First-principles data

- CH3N(CH)CH3* dissociation to CH3N(C)CH3* + H* on the NiAl(110) surface exposing both Al and Ni: harmonic transition-state theory on optB88-vdW//rev-vdW-DF2 (remark: the same calculation in rev-vdW-DF2 missed its lab check on barriers) log10(k1/s⁻¹), forward step, T = 200 °C 5.8, log10(k1/s⁻¹), forward step, T = 300 °C 7.4, log10(k1/s⁻¹), forward step, T = 400 °C 8.5, log10 kb (s⁻¹ per site, unit coverages) at 300 °C 5.5
- the reaction Ru(CH2CHCHCH2)(PhEt)* → Ru(CH2CHCHCH2)* + PhEt* on Ru(0001) precovered with 10.1 H per nm², 1.59 nm² cell, PhEt: ethylbenzene: harmonic transition-state theory on rev-vdW-DF2 (remark: this method missed its lab check on clean surfaces' barriers; the barrier may be far too high, as the path may not begin at the reactant's lowest pose; the search may have missed a lower arrangement of the layer; may be too fast, as any rise to the separated fragments isn't counted) log10(k1/s⁻¹), forward step, T = 200 °C 8.2, log10(k1/s⁻¹), forward step, T = 300 °C 9.1, log10(k1/s⁻¹), forward step, T = 400 °C 9.7, log10 of the probability of reaction per impinging gas molecule at 300 °C, provided the layer does not block it 0.0
- dissociation of adsorbed CH3C(O)CHC(CH2)O into adsorbed CH2C(O)CHC(CH2)O and an adsorbed H atom on Si-terminated PtSi(011) (axes b < a < c): harmonic transition-state theory on RPBE//rev-vdW-DF2 (remark: the barrier may be too low, as DFT didn't follow the whole path) log10(k1/s⁻¹), forward step, T = 200 °C 4.7, log10(k1/s⁻¹), forward step, T = 300 °C 6.0, log10(k1/s⁻¹), forward step, T = 400 °C 6.9, log10 kb (s⁻¹ per site, unit coverages) at 300 °C 4.9
- the reaction PH3* → PH2* + H* on Ru/Si-terminated CsCl-type RuSi(110): harmonic transition-state theory on RPBE//rev-vdW-DF2 (remark: the saddle is mainly another motion than the bond's breaking) log10(k1/s⁻¹), forward step, T = 200 °C 8.2, log10(k1/s⁻¹), forward step, T = 300 °C 8.8, log10(k1/s⁻¹), forward step, T = 400 °C 9.3, log10 kb (s⁻¹ per site, unit coverages) at 300 °C 8.7, base-10 logarithm of the reactive sticking coefficient at 300 °C -0.1
- MoCl2* → MoCl* + Cl* on the Mo/N-terminated β-Mo2N(001) surface: harmonic transition-state theory on r2SCAN+rVV10//rev-vdW-DF2 (remark: the same calculation in rev-vdW-DF2 missed its lab check on barriers) log10(k1/s⁻¹), forward step, T = 200 °C 6.9, log10(k1/s⁻¹), forward step, T = 300 °C 8.0, log10(k1/s⁻¹), forward step, T = 400 °C 8.8, log10 kb (s⁻¹ per site, unit coverages) at 300 °C 10.0
- the reaction TiCpCl* → Ti(Cp)* + Cl* on Si-terminated TiSi(210) (axes b < c < a): harmonic transition-state theory on r2SCAN+rVV10//rev-vdW-DF2 (remark: the same calculation in rev-vdW-DF2 missed its lab check on barriers) log10(k1/s⁻¹), forward step, T = 200 °C 4.2, log10(k1/s⁻¹), forward step, T = 300 °C 6.0, log10(k1/s⁻¹), forward step, T = 400 °C 7.1, log10 kb (s⁻¹ per site, unit coverages) at 300 °C 13.1
- the reaction Ti(NH3)Cl2* → Ti(HCl)(NH2)Cl* on N/Ti-terminated TiN(100): harmonic transition-state theory on r2SCAN+rVV10//rev-vdW-DF2 (remark: the same calculation in rev-vdW-DF2 missed its lab check on barriers) log10(k1/s⁻¹), forward step, T = 200 °C -3.3, log10(k1/s⁻¹), forward step, T = 300 °C -0.4, log10(k1/s⁻¹), forward step, T = 400 °C 1.7, log10(k_−1/s⁻¹), reverse step, T = 300 °C 12.1
- reaction Al(C2H5)2(Cp)* → Al(C2H5)2* + (Cp)* on Al-terminated θ-CuAl2(001): harmonic transition-state theory on RPBE//rev-vdW-DF2 (remark: the reactant is unbound in this method, so this means little) log10(k1/s⁻¹), forward step, T = 200 °C 12.1, log10(k1/s⁻¹), forward step, T = 300 °C 12.3, log10(k1/s⁻¹), forward step, T = 400 °C 12.4
- the reaction CH2C* → CHC* + H* on Mo(111): harmonic transition-state theory on RPBE//rev-vdW-DF2 log10(k1/s⁻¹), forward step, T = 200 °C 9.0, log10(k1/s⁻¹), forward step, T = 300 °C 9.7, log10(k1/s⁻¹), forward step, T = 400 °C 10.1, log10 kb (s⁻¹ per site, unit coverages) at 300 °C 4.0
- reaction Rh(hfac)* → Rh* + hfac* on Rh(211), hfac: hexafluoroacetylacetonate: harmonic transition-state theory on r2SCAN+rVV10//rev-vdW-DF2 (remark: the same calculation in rev-vdW-DF2 missed its lab check on barriers; the barrier may be too low, as DFT didn't follow the whole path; the saddle is mainly another motion than the bond's breaking; the slab's lower magnetic state isn't used) log10(k1/s⁻¹), forward step, T = 200 °C 5.5, log10(k1/s⁻¹), forward step, T = 300 °C 6.9, log10(k1/s⁻¹), forward step, T = 400 °C 7.8, log10 kb (s⁻¹ per site, unit coverages) at 300 °C 6.4
- dissociation step *COOH → *CO + *OH on the (111) facet of Pt: harmonic transition-state theory on rev-vdW-DF2 (remark: this method missed its lab check on barriers) log10(k1/s⁻¹), forward step, T = 200 °C 7.6, log10(k1/s⁻¹), forward step, T = 300 °C 8.6, log10(k1/s⁻¹), forward step, T = 400 °C 9.3, log10 kb (s⁻¹ per site, unit coverages) at 300 °C 9.0
- AlHI* dissociation to AlI* + H* on the Al3Sc(111) surface exposing both Al and Sc: harmonic transition-state theory on RPBE//rev-vdW-DF2 (remark: no saddle, as the path falls straight to the products) log10(k1/s⁻¹), forward step, T = 200 °C 9.4, log10(k1/s⁻¹), forward step, T = 300 °C 10.1, log10(k1/s⁻¹), forward step, T = 400 °C 10.5, log10 kb (s⁻¹ per site, unit coverages) at 300 °C 7.9